First-principles data

| formula | symmetry | theory | bulk modulus B_0 [GPa] |
|---|---|---|---|
| CrAs | P63/mmc | r2SCAN | 103 |
| Sc2Rh3Au3 | Pmmm | r2SCAN | 173 |